Simulation summary

Within r2SCAN+rVV10, cubic rocksalt (B1) AlN with gallium and gadolinium substituting 4.17% and 4.17% of the cations, respectively (no applied stress, one SQS realization with cell contents Al$_{44}$Ga$_{2}$Gd$_{2}$N$_{48}$) is found to have an effective coordination of Al atoms of 5.9, a mean interatomic distance from Al to its bonded neighbors of 2.033 Å, an effective coordination of Gd atoms of 6.0, a mean interatomic distance from Gd to its bonded neighbors of 2.239 Å, an effective coordination of Ga atoms of 6.0 and a mean interatomic distance from Ga to its bonded neighbors of 2.086 Å. Within r2SCAN with semicore states, an O atom (bonded to 4 In at 2.13 to 2.30 Å) in a-In–Ga–Zn–O with cation ratio In:Ga:Zn = 10:1:1 (sample 6, generated by quenching, no defect introduced) (remark: such values missed their lab check; a learned potential made the glass) is found to have a ¹⁷O quadrupole coupling constant (C_Q) of -1.27 MHz. Within r2SCAN on HSE06 geometries, Ag on Hf's site in HfZrO4 (Pc) (polar orthorhombic phase, Hf and Zr in alternate (001) planes, charge -2, spin 1/2, about C1 symmetry, nucleus: O with 2 Zr at 2.11 to 2.29 Å and 2 Hf at 2.15 to 2.24 Å, 4.5 Å from the atom with the most spin) is found to have a ¹⁷O C$_{Q}$ of -1.55 MHz and a N↑ − N↓ in the atom's Voronoi cell of 0.013 electrons. The band of the O-H stretch of weakly hydrogen-bonded OH bonded to two Al (one mode per cell) at the reacting site after the step O-H* + MoOCl4 → O-MoOCl3* + HCl on α-Al$_{2}$O$_{3}$(0001) (hydroxylated, bridging OH: 15.3 nm⁻²) (A$_{cell}$ = 1.4 nm²) was studied in r2SCAN+rVV10 (remark: such values missed their lab check in r2SCAN+rVV10; the product may have lower forms), where its harmonic frequency ω equals 3707 cm⁻¹ and its harmonic frequency with H replaced by D equals 2699 cm⁻¹. Within r2SCAN with semicore states, an O atom (bonded to 3 In at 2.10 to 2.17 Å) in amorphous InGaO_x (In/Ga = 3/1) (sample 7, generated by quenching, no defect introduced) (remark: such values missed their lab check; a learned potential made the glass) is found to have a ¹⁷O quadrupole coupling constant (C_Q) of 4.87 MHz. An H atom (of a hydroxyl; nearest O at 0.975 and 1.85 Å; its O has Zn at 2.03 Å (which has 4 O), In at 2.22 Å (5 O), Ga at 2.27 Å (5 O)) at interstitial H (charge +1; as a hydroxyl; nearest metals Zn at 2.2 Å, Zn at 2.4 Å, In at 2.6 Å, Zn at 2.6 Å and Ga at 2.9 Å) in a-In–Ga–Zn–O with cation ratio In:Ga:Zn = 1:3:2 was studied in HSE06 on r2SCAN geometries (remark: such values missed their lab check, which had only other elements; a learned potential made the glass), where its ²H C_Q equals 0.258 MHz and its η (EFG) equals 0.08. Within PBEsol on HSE06 geometries, S on O's site next to interstitial Cu in α-quartz SiO2 (P3221) (charge 0, spin 1/2, about C1 symmetry, nucleus: O with 2 Si at 1.64 Å and 1 Cu at 2.15 Å, 2.15 Å from the atom with the most spin) (remark: this charge is never the stable one) is found to have an isotropic ¹⁷O hyperfine constant A$_{iso}$ of -18.0 MHz, a ¹⁷O dipolar hyperfine coupling T (A∥ = a$_{iso}$ + 2T) of -1.66 MHz, a ¹⁷O C$_{Q}$ of -4.47 MHz and a N↑ − N↓ in the atom's Voronoi cell of 0.018 electrons. The band of the antisymmetric Si-H stretch of SiH3 bonded to Ge (2 modes per cell) at the reacting site after the step SiH4(g) → SiH3* + H* (at the two atoms of one dimer (bare Ge and bare Ge)) on (2×1) Ge(001) with Cl termination everywhere else (A$_{cell}$ = 2.6 nm²) was studied in r2SCAN+rVV10 (remark: the product may have lower forms), where its intensity-weighted harmonic frequency ΣI_iω_i/ΣI_i equals 2256 cm⁻¹, its band position with Morse anharmonic correction equals 2180 cm⁻¹ and its harmonic frequency with H replaced by D equals 1631 cm⁻¹.